Simulation summary

rVV10 predicts that Ti_V in VHfS4 (P-3m1) (substitution level 1/6) (remark: doubtful: the cell isn't fully relaxed) has a ΔE_sub of -1.55 eV. vdW-DF3-opt1 predicts that the (100) surface plane of beta-HfSrS3 (7.0-Å-thick slab) has an ionization potential (IP) of 6.12 eV. r²SCAN predicts that the (010) surface plane of PdSr2O4 (Pbam) (9.8-Å-thick slab) has an electron affinity χ of 3.03 eV. B3PW91 gives NbTaLa2O8 (C2) a calculated width of the largest electronic gap close to EF of 5.714 eV and a calculated energy separation between the highest filled and lowest empty states of 5.714 eV. HSE gives Au_Li (site 2 of 2) in Föppl-structure LiO (dopant: Au, 6.25%) a lattice parameter a of 3.214 Å, a cell parameter along the c axis of 7.886 Å, an average distance from the dopant site to its 6 nearest neighbors of 2.377 Å and a relative change in volume per atom of 13.24 %. B3PW91 predicts that V_Co^0 in CoTeBr (Cm) (36-atom simulation cell) has a total spin magnetic moment of the cell of 1 μ_B. r²SCAN gives the (001) surface plane of InPdBa (C2/m) (11.4-Å-thick slab) a workfunction of 2.18 eV. r2SCAN+rVV10 gives the (101) surface plane of CuNi3Fe2 (P4/mmm) (12.1-Å-thick slab) a D(E) averaged from about 0.2 eV below to about 0.2 eV above EF of 0.680 states/eV per atom, a spin polarization around the Fermi energy of -53.34 % and a largest local magnetic moment (spin contribution) of 3.170 μ_B. r²SCAN gives Mo_Zr^0 in MoZrTi2C4 (R3m) (32-atom simulation cell) a mean radial shift ⟨Δr⟩ of the defect's first neighbours (negative if inward) of -0.080 Å and a maximum atomic displacement in the host lattice of 0.161 Å. r²SCAN gives Mn substituting for Nb in NbRu2Al (Fm-3m) (1 in 8) a D(E) averaged from about 0.4 eV below to about 0.4 eV above EF of 0.155 states/eV per atom, a spin polarization around the Fermi energy of 45.90 %, a total spin magnetic moment of the cell of 2.158 μ_B and a largest local magnetic moment (spin contribution) of 3.204 μ_B. GGA-PBEsol gives Ti_Mn in ZnNi2Mn (P4/mmm) (substitution level 1/8) a lattice parameter a of 3.771 Å, a cell parameter along the c axis of 3.284 Å, an average distance from the dopant site to its 12 nearest neighbors of 2.566 Å and a relative change in volume per atom of 0.644 %. r2SCAN+D3(BJ) gives V_Pd^0 (next to 6 Ag, 4 Pd and 2 Sn) in SnAg5Pd6 (P2/m) (24-atom simulation cell) a D(E) averaged from about 0.4 eV below to about 0.4 eV above EF of 0.272 states/eV per atom. PBEsol+DMFT gives RuTi2 (Cmcm) a highest long-lived on-site d-electron moment in the paramagnetic (PM) phase of 0.158 μ_B, a maximum equal-time d-shell moment of 1.639 μ_B and a m*/m_band of 1.168. r²SCAN predicts that the (11-20) surface of Ti4GaC2As (P-6m2) (6.2 Å film) has a D(E) averaged from about 0.2 eV below to about 0.2 eV above EF of 0.557 states/eV per atom. HSE predicts that Zn_Ga in a sheet of GaIn3Se3S (substitution level 1/4) (remark: doubtful) has an electron affinity χ of 5.42 eV. GGA-PBEsol predicts that a (001) slab of AlCuV (roughly 8 Å in thickness, outermost Cu sites occupied by Mn) has a workfunction of 3.86 eV.